Calculated properties

Calculations on AlGaTe3 in Cc with TPSSh yield a theoretical band gap of 1.09 eV.

With rVV10, we obtain for AuGaSSe in Cm a mean distance from the Au site to its 4 nearest neighbours of 2.543 Å.

Calculations on ScAlN2 in Pmmn (+3% uniaxial strain along [100]) with AM05 yield a theoretical smallest direct gap of 0.822 eV.

Calculations on 1T-HfSe2 in P-3m1 with r²SCAN+D3(BJ)+SOC yield a volume of 25.2 Å³/atom.

Calculations on Zn2SnGeSb4 in I-4 with SevenNet-l3i5 (machine-learned potential) (remark: without LO-TO splitting) yield a highest zone-center phonon frequency of 185 cm-1.

Calculations on SnSi3 in Cmcm (-2.25% biaxial strain in the (100) plane) with AM05 (remark: doubtful) yield an energy relative to the unstrained cell of 8.291 meV/atom.

Calculations on ScIrGa2 in Cmcm (+1.5% uniaxial strain along [010]) with PET-OMat-S (machine-learned potential) yield a volume of 17.2 Å³/atom.

Calculations on InGaSTe in Pm with DFT (PBEsol) (remark: doubtful) yield a mean electronic relative permittivity of 14.30 and a long-wavelength refractive index (mean over directions) of 3.781.

With DFT-LDA, we obtain for TeAsI in P63mc a formation energy of -0.30 eV/atom.

Calculations on Ga3Al2Bi3Sb2 in C2 with DFT (r2SCAN) yield a lattice constant a of 14.02 Å, a lattice constant b of 6.276 Å, a lattice constant c of 9.919 Å, a density of 6.097 g/cm³, a mean distance to the nearest neighbour of 2.694 Å and a β of the conventional cell of 135.0 °.

Calculations on YIrAl in P-62m with DFT (PBEsol) yield a bulk modulus of 130 GPa.

Calculations on CaFeO4 in I4_1/a with DFT (r2SCAN) (remark: without LO-TO splitting) yield a highest zone-center phonon frequency of 876 cm-1.

With DFT (PBEsol), we obtain for Ba2BiNbO6 in C2/m (+0.8% uniaxial strain along [001]) a volume of 15.5 Å³/atom.

With DFT (r2SCAN), we obtain for BaIrNiGa in R3m a resistivity times mean free path, ρλ (in the basal plane) of 25.98 10⁻¹⁶ Ω m² and a resistivity times mean free path, ρλ (along c) of 133.6 10⁻¹⁶ Ω m².

Calculations on C5Si3 in Pm with hybrid DFT (HSE06) yield a theoretical smallest direct gap of 2.923 eV.

Calculations on ZrVSb in I4/mmm with DFT (PBEsol) yield an elastic constant C33 of 236.1 GPa, an elastic constant C44 of 40.92 GPa, a Poisson's ratio (Hill average) of 0.337, a longitudinal speed of sound in a polycrystal of 5.164 km/s, a transverse speed of sound in a polycrystal of 2.562 km/s and an elastic Debye temperature of 321.0 K.

With rev-vdW-DF2, we obtain for CuNCO in Cmcm a mean electron effective mass of 0.60 m_e.

Calculations on SnHfO3 in P21/m with DFT (PBEsol) (remark: without LO-TO splitting) yield a highest zone-center phonon frequency of 672 cm-1.

With DFT (PBEsol), we obtain for Mo2TiSi3 in Amm2 (+1.5% uniaxial strain along [010]) (remark: without LO-TO splitting) a highest zone-center phonon frequency of 396 cm-1.

Calculations on GaAlO2 in R-3m (+2.4% uniaxial strain along [1-100], other dimensions held) with PET-MAD-S 1.6 (machine-learned potential) yield a lowest optical phonon at the zone centre (negative if imaginary) of 137.6 cm⁻¹.

With AM05, we obtain for Ti2V3Mn in R-3m a density of states within about 0.2 eV of the Fermi level of 1.260 states/eV per atom.

Calculations on Mg3RhAg2 in P4/mmm with DFT (PBEsol) (remark: without LO-TO splitting) yield a highest zone-center phonon frequency of 308 cm-1.

Calculations on K2Ta2SeS3 in P3m1 with SCAN+rVV10 yield a volume of 20.2 Å³/atom.

When Mn3Ge (D0_22, I4/mmm) is measured, the saturation moment per atom is 0.23 μB (298 K, composition Mn3.4Ge). Calculations on Cu3Au-type Mn3Ge with DFT (r2SCAN) yield a net magnetic moment of 2.34 μB/atom.